DFT results

crystal, symmetry, system, functional, remark, result
Pd12Ag3Cu intermetallic, "P4/mmm, tetragonal", "neutral Pd-on-Ag antisite defect (site 1 of 2), 32-atom cell, from the pure elements", r2SCAN+SOC, doubtful: it includes the strain energy of another functional's geometry, defect formation energy 0.2 eV
mercury antimonide (HgSb2), "P-3m1, trigonal", "Bi atom occupying a Sb lattice site, 16.7% Bi", rev-vdW-DF2, -, density of electronic states g(E) within roughly 0.4 eV on either side of the Fermi level 0.358 states/eV per atom
NaBrF2, "P63/mmc, hexagonal", "Te atom occupying a Br lattice site, 1 in 8", DFT-r2SCAN, doubtful: the cell's symmetry or starting geometry may have kept it from a lower structure, ΔE_sub 0.3 eV
potassium mercury tin selenide (K2HgSnSe4), "I-42m, tetragonal", -, HISS, -, "calculated direct gap Eg,dir 2.807 eV"
lithium lutetium nickel germanide (LiLuNiGe), "F-43m, cubic", "neutral Li vacancy, 32-atom cell, from the pure elements", PET-OMAD-S (machine-learned potential), -, defect formation energy -0.6 eV
tantalum manganese germanide (Ta2Mn3Ge), "P63/mmc, hexagonal", -, DFT-PBEsol, -, density of electronic states g(E) within roughly 0.4 eV on either side of the Fermi level 0.980 states/eV per atom; spin polarization near the Fermi level 49.10 %; maximum spin magnetic moment on a single atom 1.073 Bohr magnetons
Ta2NiAl3 intermetallic, "R-3m, rhombohedral", "Pb atom occupying an Al lattice site, 1 in 12", optPBE-vdW, -, ΔE_sub 2.9 eV
BaMgCu intermetallic, "P-62m, hexagonal", -, DFT-r2SCAN, -, heat of formation 0.0 eV/atom
nickel tantalum oxide (NiTaO4), "I41md, tetragonal", "(1 1 0)-oriented surface, 7.0 Å film", DFT-r2SCAN, -, maximum spin magnetic moment on a single atom 0.989 Bohr magnetons
silver manganese fluoride (Ag3MnF7), "Cm, monoclinic", "(0 1 0)-oriented surface, 10.6 Å film", DFT-PBEsol, -, maximum spin magnetic moment on a single atom 2.488 Bohr magnetons
Mg3TiTa3N8, R-3m, "neutral Ta-on-Mg antisite, 30-atom cell", DFT-r2SCAN, "doubtful: the average over energy may be far from the value at the Fermi level itself, and can even change the other way", density of electronic states g(E) within roughly 0.4 eV on either side of the Fermi level 0.209 states/eV per atom
(10-10)-oriented MgZn5Se4Te2 surface, "P31m, trigonal", 6.2 Å film, DFT-r2SCAN, -, surface formation energy 0.3 J m⁻²
CrPt6In, P4/mmm, "Cu substituting for Cr, 1 in 4", r2SCAN+rVV10, doubtful, total spin magnetic moment of the cell 8.211 Bohr magnetons
ruthenium bismuth arsenide (RuBiAs), "P21/c, monoclinic", "(0 1 0)-oriented surface, 6.4 Å film", r2SCAN+SOC, -, electron work function 4.4 eV
Mg2Rh6C, Fm-3m, "Ge substituting for C, 1 in 4", DFT-HSE06, -, ΔE_sub 1.6 eV
TaMo10, C2/m, "(110) surface, 12.4 Å film", DFT-PBEsol, -, electron work function 4.1 eV
Ti3Mo2Pt intermetallic, "Cmmm, orthorhombic", -, DFT-r2SCAN, -, calculated band gap 0.0 eV
WMo14Al, P4/mmm, "neutral Mo vacancy (site 1 of 5), 32-atom cell", DFT-PBEsol, -, density of electronic states g(E) within roughly 0.4 eV on either side of the Fermi level 0.737 states/eV per atom
(10-10)-oriented Y2SiSe surface, "R-3m, rhombohedral", 7.0 Å film, DFT-r2SCAN, -, density of electronic states g(E) within roughly 0.2 eV on either side of the Fermi level 0.574 states/eV per atom
Pt3Ge2Si2, C2/m, "(001) surface, 10.0 Å film", DFT-r2SCAN, -, surface formation energy 1.2 J m⁻²
EuBrI, "Pnma, orthorhombic", "neutral I vacancy, 24-atom cell", DFT-r2SCAN, -, total spin magnetic moment of the cell 57 Bohr magnetons; maximum spin magnetic moment on a single atom 6.641 Bohr magnetons
RbIO3, Pmn21, "(100) surface, 12.6 Å film", HISS+SOC, -, electron affinity 2.1 eV
Al2Se2Te, Immm, -, DFT-HSE06, -, bulk modulus 55 GPa
Ni3In, P63/mmc, "Si substituting for Ni, 1 in 18", DFT-HSE06, -, density of electronic states g(E) within roughly 0.4 eV on either side of the Fermi level 0.324 states/eV per atom; spin polarization near the Fermi level -17.18 %; maximum spin magnetic moment on a single atom 0.827 Bohr magnetons
MgPtAgGa, F-43m, "(110) surface, 6.7 Å film", r2SCAN+SOC, doubtful, density of electronic states g(E) within roughly 0.2 eV on either side of the Fermi level 0.333 states/eV per atom
MoRh3Al2 intermetallic, "P4/mmm, tetragonal", "(1 1 0)-oriented surface, 8.1 Å film", DFT-HSE06, -, density of electronic states g(E) within roughly 0.2 eV on either side of the Fermi level 0.303 states/eV per atom
platinum palladium aluminum germanide (PtPd3Al3Ge), "R3, rhombohedral", -, HISS, -, density of electronic states g(E) within roughly 0.4 eV on either side of the Fermi level 0.205 states/eV per atom
Ni2AlB2, P2/m, -, DFT-r2SCAN, -, cell parameter a 2.957 Å; b-axis length 2.819 Å; c-axis length 5.674 Å; density ρ 6.035 g cm⁻³; mean nearest-neighbour (NN) spacing 2.012 Å; mean nearest-neighbour (NN) distance of nickel for a coordination number of 6 2.166 Å
Ag4Cu2AsPSe8, "C2, monoclinic", -, DFT-r2SCAN, -, heat of formation -0.2 eV/atom
Ta3NbPt5, Imm2, -, DFT-PBEsol, -, average volume per atom 16 Å³/atom
palladium gallium telluride (Pd8GaTe2), "P-1, triclinic", -, DFT-HSE06, doubtful: it includes the strain energy of another functional's geometry, heat of formation -0.6 eV/atom
cadmium zinc tin selenide (CdZnSnSe4), "I-4, tetragonal", -, DFT-HSE06, -, calculated largest energy gap near the Fermi level 1.824 eV; calculated gap between the highest occupied and lowest unoccupied levels 1.824 eV